* MoSi in #62: r²SCAN elastic constant (C11) 354 GPa, elastic constant (C12) 135 GPa, elastic constant (C13) 156 GPa, elastic constant (C22) 400 GPa, elastic constant (C23) 124 GPa, elastic constant (C33) 518 GPa
* Hf<sub>3</sub>Se<sub>4</sub> in #176: r²SCAN field gradient Vzz (Hf) 9.14 ×10²¹ V/m², field gradient's asymmetry (Hf) 0.67, quadrupole coupling size (Hf) 745 MHz, highest NQR line (Hf) 152 MHz
* PtFeTi<sub>2</sub> in #123: r²SCAN log moment slope with log volume 1.97, hydrostatic bulk modulus 165 GPa
* Au<sub>4</sub>RhBa<sub>8</sub> in #166: r²SCAN magnetisation 0.017 T, spin polarisation at Fermi level 19 %